Calculated properties

Al1 Ga1 Ge1 La1 Zn1 in P4mm was studied in PET-OMAD-S (machine-learned potential), where its formation energy equals -0.44 eV/atom.